Simulation summary

hybrid DFT (HSE06) run on Sc3Sb2Se [Immm], -3.6% uniaxial strain along [100] finished: lowest optical-branch frequency at the BZ center (negative for an imaginary mode) = 64.35 cm^-1
BEEF-vdW run on As4 Ga1 In4 P1 [Imm2], [010] axis strained uniaxially by -1.6% finished: lowest optical-branch frequency at the BZ center (negative for an imaginary mode) = 42.65 cm^-1
DFT (r2SCAN) run on Au4 Ca1 Sr1 Y2 Zn4 [C2/m], (001) biaxial strain, ε = +1.2% finished: lowest optical-branch frequency at the BZ center (negative for an imaginary mode) = 44.20 cm^-1
PET-OMat-S (machine-learned potential) run on In1 Rh2 Zn1 [P4/mmm], biaxially strained by +2% in the (110) plane, cell otherwise fixed finished: lowest optical-branch frequency at the BZ center (negative for an imaginary mode) = 104.2 cm^-1
hybrid DFT (HSE06) run on Ag1 Mo1 Zr2 [P4/mmm] finished: lowest optical-branch frequency at the BZ center (negative for an imaginary mode) = 71.00 cm^-1
DFT (LDA) run on LiO [P42/mnm], at 6 GPa finished: lowest optical-branch frequency at the BZ center (negative for an imaginary mode) = -69.63 cm^-1, average high-frequency dielectric constant = 2.740, static refractive index n(0) averaged over directions = 1.655, Δn (ne − no) = -0.169
DFT (PBEsol) run on Ba2 Hf1 S2 Te2 [I4/mmm] finished: lowest optical-branch frequency at the BZ center (negative for an imaginary mode) = 49.86 cm^-1
PET-MAD-S 1.6 (machine-learned potential) run on C1 Nb1 V1 [P4/nmm] finished: lowest optical-branch frequency at the BZ center (negative for an imaginary mode) = 169.8 cm^-1
DFT (PBEsol) run on TiSiO4 [Cmmm], +1.5% shear strain between [010] and [001] finished: lowest optical-branch frequency at the BZ center (negative for an imaginary mode) = 92.61 cm^-1, isotropic average of the lattice thermal conductivity tensor at 300 K = 24.88 W/(m K), average lattice thermal conductivity of the isotopically pure crystal at 300 K = 25.08 W/(m K)
SevenNet-0 (machine-learned potential) run on wurtzite InSb, under +3% shear between [0001] and [11̄00] finished: lowest optical-branch frequency at the BZ center (negative for an imaginary mode) = 36.75 cm^-1
HSE06+D3(BJ) run on Hf1 Se2 Ta1 Te2 [P2/m] finished: lowest optical-branch frequency at the BZ center (negative for an imaginary mode) = 85.88 cm^-1
SevenNet-0 (machine-learned potential) run on C1 S1 Sc2 [R3m], (0001) biaxial strain, ε = -1% finished: lowest optical-branch frequency at the BZ center (negative for an imaginary mode) = 184.1 cm^-1
SevenNet-0 (machine-learned potential) run on Al2 Ga1 Ni1 Rh2 Ti3 [Amm2] finished: lowest optical-branch frequency at the BZ center (negative for an imaginary mode) = 77.46 cm^-1
hybrid DFT (HSE06) run on Cu1 In4 Ni1 [P4/mmm] finished: lowest optical-branch frequency at the BZ center (negative for an imaginary mode) = 70.67 cm^-1
SevenNet-0 (machine-learned potential) run on Ge2 Ni1 Pd1 Si2 [R3̄m] (remark: doubtful: it relaxed to a cell whose proportions differ from the given one's by over 8%) finished: lowest optical-branch frequency at the BZ center (negative for an imaginary mode) = 38.90 cm^-1
DFT (r2SCAN) run on ordered Ga₀.₂Al₀.₈N [I4̄], at a pressure of 2.5 GPa finished: lowest optical-branch frequency at the BZ center (negative for an imaginary mode) = 255.2 cm^-1, isotropic average of the lattice thermal conductivity tensor at 300 K = 110.5 W/(m K), in-plane (⊥ c) lattice thermal conductivity at 300 K = 113.9 W/(m K), c-axis component of the lattice thermal conductivity tensor at 300 K = 103.8 W/(m K), average lattice thermal conductivity of the isotopically pure crystal at 300 K = 114.6 W/(m K)
DFT (r2SCAN) run on Ag2 Cl6 Pb1 Sr1 [R3̄], [11̄00] axis strained uniaxially by -0.75% finished: lowest optical-branch frequency at the BZ center (negative for an imaginary mode) = 37.51 cm^-1
DFT (r2SCAN) run on Cl4 Mg1 Na2 [Cmmm] finished: lowest optical-branch frequency at the BZ center (negative for an imaginary mode) = 88.88 cm^-1, average high-frequency dielectric constant = 2.390, static refractive index n(0) averaged over directions = 1.546 [experiment: Cl4 Mg1 Na2 (Pbam): refractive index = 1.579 (at 589 nm, least principal value)]
rev-vdW-DF2 run on Cu1 Pd1 Zn2 [P4/mmm] finished: lowest optical-branch frequency at the BZ center (negative for an imaginary mode) = 103.6 cm^-1
DFT (r2SCAN) run on C3 Sc2 Ti4 [C2/m], lattice fixed to that of Zr₄Sc₂C₃ finished: lowest optical-branch frequency at the BZ center (negative for an imaginary mode) = 153.2 cm^-1
DFT (PBEsol) run on Ni4 Rh1 Ta1 [F4̄3m], (001) biaxial strain, ε = -1.5% finished: lowest optical-branch frequency at the BZ center (negative for an imaginary mode) = 111.5 cm^-1
DFT (r2SCAN) run on Mo2 O6 Ta1 Ti1 [R3] finished: lowest optical-branch frequency at the BZ center (negative for an imaginary mode) = -126.2 cm^-1
HSE03 run on Au2 Ba3 Pt1 Sb3 [R32] finished: lowest optical-branch frequency at the BZ center (negative for an imaginary mode) = 48.61 cm^-1
DFT (r2SCAN) run on Ba3 Ga1 Pd3 Si2 Zn3 [Cm] finished: lowest optical-branch frequency at the BZ center (negative for an imaginary mode) = 27.38 cm^-1
DFT (PBEsol) run on PtNiCuAl3 [Amm2] finished: lowest optical-branch frequency at the BZ center (negative for an imaginary mode) = 106.5 cm^-1
MACE-MPA-0 (machine-learned potential) run on Cu8 Rh1 [I4/mmm] finished: lowest optical-branch frequency at the BZ center (negative for an imaginary mode) = 122.1 cm^-1
PET-OMat-S (machine-learned potential) run on Al2 In1 [C2/m] finished: lowest optical-branch frequency at the BZ center (negative for an imaginary mode) = 84.18 cm^-1
Hartree-Fock run on CsRbLi2S2 [P4mm] (remark: doubtful: the cell isn't fully relaxed) finished: lowest optical-branch frequency at the BZ center (negative for an imaginary mode) = 57.24 cm^-1
SevenNet-0 (machine-learned potential) run on Al3 Pt1 Ti2 [R3̄m] finished: lowest optical-branch frequency at the BZ center (negative for an imaginary mode) = 81.07 cm^-1
MACE-MPA-0 (machine-learned potential) run on Ca3 Mg1 O4 [P4̄3m] finished: lowest optical-branch frequency at the BZ center (negative for an imaginary mode) = 164.0 cm^-1
rVV10 run on Cl6 Mo1 [P3̄1m], at a pressure of 1 GPa finished: lowest optical-branch frequency at the BZ center (negative for an imaginary mode) = 80.98 cm^-1
DFT (PBEsol) run on Hf2MnRh [P4/mmm] finished: lowest optical-branch frequency at the BZ center (negative for an imaginary mode) = 83.92 cm^-1